First-principles data

| crystal | space group | case | functional | remark | result |
|---|---|---|---|---|---|
| LaPtAlSi₂ | I4mm | - | PET-OMAD-S (machine-learned potential) | - | frequency of the lowest Γ-point optical mode (negative values denote imaginary frequencies) 61.43 cm^-1 |
| Ag₆BiAsO₈ | R3 | - | r2SCAN+D4 | - | mean density of states in a window of roughly ±0.4 eV centred on EF 0.416 states/eV per atom |
| Tl₂MnSiSe₄ | I4̄2m | (100) facet, 7.9 Å thick | DFT (PBEsol) | not the ground state | electron affinity χ 4.94 eV |
| Mg₃Zn₅Se₄Te₄ | Pm | Cd dopant on a Zn site (CdZn) (site 1 of 5), substitution level 1/10 | HSE06 hybrid DFT | doubtful: it includes the strain energy of another functional's geometry | substitution energy E_sub 0.12 eV |
| Cu₂HgGeS₃Se | Cm | Cd dopant on a Hg site (CdHg), substitution level 1/4 | r2SCAN meta-GGA | - | lattice parameter a 7.890 Å; unit cell dimension b 7.873 Å; c-axis length 6.590 Å; ⟨dNN⟩ (dopant site, 4-fold coordination) 2.577 Å; per-atom volume change ΔV/V0 -0.142 % |
| K2CdSiTe4 | - | (100) film, about 13 Å thick (on the ordered crystal's own axes), with Se for the outermost Te | DFT (PBEsol) | - | mean NN distance 2.749 Å; thickness t measured between outermost atomic centres 10.85 Å; dNN between a substituted site and the rest of the film 2.302 Å |
| SrMg₇Al₅ | Cm | neutral Al antisite on the Mg site (AlMg) (next to 4 Al, 9 Mg and 1 Sr), 26-atom cell, μi = μi(pure element) | OFR2 | doubtful: it includes the strain energy of another functional's geometry | ΔEf 0.19 eV |
| Ba₂SrSb₂ | P3̄m1 | (101̄1) facet, 12.3 Å thick | DFT-LDA | - | electron affinity χ 2.19 eV |
| Sc₄Zn₃Si | R3̄m | (101̄0) facet, 4.0 Å thick | DFT (PBEsol) | - | mean density of states in a window of roughly ±0.2 eV centred on EF 0.989 states/eV per atom |
| TaW₃S₈ | Imm2 | neutral W-site vacancy (VW) (site 2 of 2), 24-atom cell, μi = μi(pure element) | HSE06+D3(BJ) | doubtful: it includes the strain energy of another functional's geometry | ΔEf 6.05 eV |
| CsKOs₂F₁₂ | R3̄m | - | AM05 | - | largest atomic spin magnetic moment 2.163 Bohr magnetons |
| CaHfIrGa | F4̄3m | - | PET-OMat-S+D3(BJ) (machine-learned potential) | - | polycrystalline shear modulus in the Voigt-Reuss-Hill approximation 54.79 GPa; Young's modulus E in the Hill approximation 144.1 GPa; polycrystalline Poisson's ratio ν (Hill average) 0.315; polycrystalline longitudinal sound velocity 4.199 km/s; vt (polycrystal) 2.184 km/s; Debye temperature derived from elastic moduli 281.0 K |
| TlBr₂I | P6₃/mmc | Te dopant on an I site (TeI), substitution level 1/8 | r2SCAN meta-GGA | - | substitution energy E_sub 1.08 eV |
| Pt₅Se₈Te₂ | P3m1 | Cl dopant on a Se site (ClSe) (site 2 of 8), substitution level 1/32 | OFR2 | - | mean density of states in a window of roughly ±0.4 eV centred on EF 0.337 states/eV per atom |
| Fe₄Pt₅ | I4/mmm | neutral Pt-site vacancy (VPt) (next to 6 Fe and 6 Pt), 27-atom host supercell | r2SCAN meta-GGA | - | mean density of states in a window of roughly ±0.4 eV centred on EF 0.722 states/eV per atom; DOS spin polarization near EF -50.33 %; net spin magnetic moment per cell 43.9 Bohr magnetons; largest atomic spin magnetic moment 3.367 Bohr magnetons |
| LaAs5 | P21/m | neutral La vacancy, 36-atom cell, As-rich | DFT-LDA | doubtful: it includes the strain energy of another functional's geometry | ΔEf 2.00 eV |
| Pd₄AuIn | C2/m | (100) facet, 8.4 Å thick | MGGAC | - | mean density of states in a window of roughly ±0.2 eV centred on EF 0.549 states/eV per atom |
| Zr₄SnS₈ | R3̄m | Bi dopant on a Zr site (BiZr) (site 1 of 2), substitution level 1/8 | r2SCAN+SOC | - | substitution energy E_sub 4.34 eV |
| VSn₂O₆ | C2/m | - | HSE06 hybrid DFT | - | calculated energy gap 2.96 eV |
| Hg₂Zn₄S₃Se₃ | P3m1 | Bi dopant on a Hg site (BiHg) (site 2 of 2), substitution level 1/8 | HSE06 hybrid DFT | - | substitution energy E_sub 1.76 eV |
| SrMg₂SnSi | I4mm | (100) facet, 9.2 Å thick | r2SCAN+D3(BJ)-ATM+SOC | - | vacuum work function 3.35 eV |
| Ba₂Mg₃Si₄ | P1̄ | - | r2SCAN+SOC | - | mean density of states in a window of roughly ±0.4 eV centred on EF 0.252 states/eV per atom |
| LiVSe₂ | R3m | (112̄0) facet, 6.7 Å thick | HSE06 hybrid DFT | - | valence band maximum below the vacuum level 5.57 eV |
| HfMn₄In | F4̄3m | neutral In antisite on the Hf site (InHf), 24-atom host supercell | DFT (PBEsol) | - | mean density of states in a window of roughly ±0.4 eV centred on EF 1.236 states/eV per atom; DOS spin polarization near EF 31.77 %; largest atomic spin magnetic moment 0.848 Bohr magnetons |